Formula  Space group  System  Theory  Remark  Formation energy [eV]
CsMg2Zn2As3  Pmmm  neutral As interstitial, 32-atom cell, from the pure elements  HSE06  doubtful: it includes the strain energy of another functional's geometry  2.06
Zr3NbC2N2  P-6m2  neutral vacant Zr site (Va_{Zr}) (next to 3 C and 3 N), 32-atom supercell, referenced to the pure elements  PET-OMat-S (machine-learned potential)  -  5.68